[DFT-PBEsol] single Ge adatom on the Rh(111) surface: distance to the nearest Rh atom (at the easiest hop's saddle) = 2.35 Å, height above the clean surface's outermost atom (at the easiest hop's saddle) = 1.91 Å, Bader charge (at the easiest hop's saddle) = 0.42 e, magnitude of its Hirshfeld spin moment (at the easiest hop's saddle) = 0.00 μB